Calculated properties

According to r2SCAN, Y₅ZrIr₆ (Immm, #71) has an avg. Bader vol. (Y) of 13.6 Å3, an avg. Bader vol. (Zr) of 12.8 Å3 and an avg. Bader vol. (Ir) of 25.7 Å3.
According to r²SCAN+rVV10, TeOF2 (Pnna) has an avg. Bader vol. (Te) of 17.1 Å3, an avg. Bader vol. (O) of 14.8 Å3 and an avg. Bader vol. (F) of 14.8 Å3.
At the r2SCAN level, Ir₄PtGa₅ (P4/mmm, #123) shows an avg. Bader vol. (Ir) of 17.9 Å3, an avg. Bader vol. (Pt) of 18.8 Å3 and an avg. Bader vol. (Ga) of 10.1 Å3.
According to r²SCAN+rVV10, Li₂InAlTe₄ (I4̄, #82) has an avg. Bader vol. (Li) of 4.0 Å3, an avg. Bader vol. (In) of 24.4 Å3, an avg. Bader vol. (Al) of 8.3 Å3 and an avg. Bader vol. (Te) of 52.1 Å3.